Calculated properties

* WPb2 (P6222), (0001)-oriented surface, 7.6 Å thin film: GGA-PBEsol surface energy 0.78 J/m2
* HfTaO4 (R-3m), (11-20) surface, 5.3 Å film: GGA-PBE surface energy 1.24 J/m2
* ordered GaP0.6As0.4 (R3m), (11-20)-oriented surface, 4.0 Å thin film: GGA-PBE surface energy 0.50 J/m2
* ordered PbTe0.25S0.25Se0.5 (I4/mmm), (100)-oriented surface, 9.2 Å thin film: PET-OMat-S (machine-learned potential) surface energy 0.18 J/m2